| Formula | Case | Theory | Remark | Result |
|---|---|---|---|---|
| an O vacancy near the interface of amorphous Al2O3 on amorphous In3GaZn2O8 | 0.4 Å into the amorphous Al2O3 from interface 1, at a site bonded to 3 Al | HISS | one site in one model; shallow levels aren't counted; a lower structure may be missing | stable charge state across the a-In3GaZn2O8 band gap 2 e |
| gas-phase reaction Hf(CH3)2Cp2 + Si(OH)(NH2)3 → Hf(OSi(NH2)3)(CH3)Cp2 + CH4 | second reactant: a molecular model of a silanol on nitride; surface modeled: silicon nitride | ωB97X-D3(BJ) | - | activation entropy ΔS‡ at 298 K and 1 bar for the singlet pathway from isolated reactants -219.1 J/(mol K); ZPE correction to the singlet barrier height measured from the isolated reactants 2.3 kJ/mol |
| ferroelectric Pca21-phase ZrO2 with uncompensated V_O (6.25% of O sites) | fully relaxed Zr32O60 supercell | LDA | not checked against measurements | K_VRH 195 GPa; Hill shear modulus, G_H 101 GPa |
| a-HfO2 with an OH site density of 6.7 sites/nm² | reaction HfCl4 → HfCl3* + Cl*, 1.19 nm² supercell | ωB97M-V//r2SCAN+rVV10 | not checked against measurements; one patch of a glass that a learned potential made | energy of the adsorbed products relative to the separated reactants -2.89 eV |
| a-Al2O3 with an OH site density of 7.2 sites/nm² | reaction [C6H13S]* + MoO2Cl2 → Cl* + [C6H13S]MoO2Cl at a full inhibitor layer of hexanethiol (bound by HexSH + OH* → C6H13S* + H2O; 4.5 per nm²), less one molecule per cell,, 1.11 nm² supercell, gas pressure 10 Pa | transition-state theory on HSE06-D3(BJ)//r2SCAN+rVV10 | not checked against measurements; from a constrained structure, not a true saddle; one patch of a glass that a learned potential made; the products lie above the transition state; the slab has a lower form; the top may be a constrained point on the way into the layer; with estimated vibrations | Arrhenius activation energy referenced to the adsorbed state at 400 °C 0.74 eV; lg(k/s⁻¹) for the reaction starting from the adsorbed state, 400 °C 6.8; log10 of the probability of reaction per gas-surface collision at 400 °C -5.8 |
| amorphous indium zinc oxide with an atomic In:Zn ratio of 1:1 | In atom (bonded to 5 O at 2.04 to 2.33 Å), melt-quench model no. 2, without defects | LAK on r2SCAN geometries | such values missed their lab check, which had only other elements; a learned potential made the glass; the sign means little, as η is near 1 | C_Q(¹¹⁵In) -273 MHz |
| single Ru adatom on a (1×1) Au bilayer on Ru(0001) | - | transition-state theory on r2SCAN+rVV10 | not checked against measurements; the adatom is metastable, as it's lower once it enters or rearranges the surface; the added element's arrangement is assumed | hopping rate per path in the easiest direction at 25 °C 2.1e+07 s⁻¹; hopping rate per path in the easiest direction at 100 °C 2.2e+08 s⁻¹; hopping rate per path in the easiest direction at 250 °C 3.1e+09 s⁻¹; hopping rate per path in the easiest direction at 400 °C 1.3e+10 s⁻¹ |
| Si-Si oxidation in the SiF3-Si(SiH3)3 silicon cluster model by H2O2(aq) | 3 additional explicit water molecules, 1 M etchant, stepwise oxidation | B3LYP-D4/C-PCM | this method missed its lab check | free energy rise between the two structures that determine the ωB97M-V barrier (25 °C) 43.9 kJ/mol |
| reaction NbO(NH2)2⁺(g) → Nb(NH2)2⁺(g) + O(g) | - | ωB97M-V//ωB97X-D3(BJ) | not checked against measurements | energy of dissociation at 0 K 7.02 eV |
| hydroxylated (-111) surface of monoclinic ZrO2, with 4.5 bridging OH groups per nm² | reaction [C4H10O3P]H* + Hf(NMe2)4 → [C4H10O3P]Hf(NMe2)3* + HNMe2 (Hf(NMe2)4 = tetrakis(dimethylamido)hafnium) at a full inhibitor layer of butylphosphonic acid (bound by BuPO3H2 + OH* → PC4H10O3* + H2O; 4.5 per nm²), less one molecule per cell,, 1.33 nm² supercell, gas pressure 10 Pa | transition-state theory on r2SCAN+rVV10 | not checked against measurements; a chelated product may be lower; from a constrained structure, not a true saddle; the reference layer relaxed to a lower form; the top may be a constrained point on the way into the layer; with estimated vibrations | log10(r_net / s⁻¹) per site at 150 °C, competing reactions neglected 0.7; log10(r_net / s⁻¹) per site at 250 °C, competing reactions neglected -1.0; log10(r_net / s⁻¹) per site at 350 °C, competing reactions neglected -2.1 |
| Si(100)-(2×1), with one F on each dimer atom | Cl atom (bonded to Hf; one of 4 alike) of intact adsorbed HfCl4, coverage 0.85 per nm² | r2SCAN ΔSCF on r2SCAN+rVV10 geometries | not checked against measurements; at best metastable, as a reacted form is lower | Cl 2p3/2 CLS vs. Hf-bonded Cl in gas-phase HfCl4 -1.13 eV; Cl 2p3/2 CLS in the initial-state approximation, relative to Cl bonded to Hf in isolated HfCl4 molecules 0.00 eV; screening term in ΔE_B(Cl 2p3/2) relative to Hf-bound Cl in HfCl4(g) -1.13 eV |
| the gas-phase reaction RhCp(CO)2 + NH3 → Rh(NH2)(CO)2 + CpH | - | ωB97M(2)//PBE0-D3(BJ) | not checked against measurements; the saddle lies below the separated products; the barrier from the reactants' complex may be much higher | enthalpy of activation at 298 K (one step, relative to separated reactants) 141.1 kJ/mol |
| gas-phase DI channel e⁻ + PI3 → 2e⁻ + PI2⁺ + I | - | CCSD(T)//ωB97X-D3(BJ) | not checked against measurements | 0 K thermochemical threshold energy 9.85 eV |
| a-SiO2 with an OH site density of 4.1 sites/nm² | HfCl4 adsorbed on a full inhibitor layer of acetic acid (bound by AcOH + OH* → C2H3O2* + H2O; 3.4 per nm²), less one molecule per cell,, 1.45 nm² supercell, gas pressure 10 Pa | transition-state theory on rev-vdW-DF2//r2SCAN+rVV10 | not checked against measurements; one patch of a glass that a learned potential made; the slab has a lower form; with estimated vibrations | log10 θ_eq of the intact molecule at 250 °C, neglecting reactions -3.9 |
| an O vacancy in a stack of amorphous SiO2 between Pt(111) electrodes | 5.8 Å from the electrode's outer plane at interface 1, in the amorphous SiO2, at a site bonded to 2 Si, 9.9×10¹³ per cm² | r2SCAN | one site in one model; includes a wider rearrangement of the stack; not checked against measurements | E_f(E_F,electrode) relative to molecular O2 5.39 eV; gettering energy of this site's O into interior interstitial sites of the electrode (negative = favorable) 6.15 eV; energy to move O from this site to the nearer interface (negative if favorable) 3.70 eV |
| lone Ti adatom on free-standing phosphorene-like (puckered) monolayer GeS | - | HSE06 | the same atoms are lower as another defect; not checked against measurements | binding energy of the free neutral atom to the sheet (positive if bound) 2.96 eV |